crystal & case & functional & remark & initial-state contribution to the zinc 1s binding-energy shift, averaged over the 47 atoms bonded to 4 O and referenced to the average of all zinc atoms [eV] & initial-state contribution to the zinc 1s binding-energy shift, averaged over the 11 atoms bonded to 5 O and referenced to the average of all zinc atoms [eV] \\
\hline
a-Ga-Zn-O (cation ratio Ga:Zn = 1:5) & 60 Zn atoms, defect-free, melt-quenched sample 3 & r2SCAN meta-GGA & not checked against measurements; a learned potential made the glass & -0.02 & -0.09 \\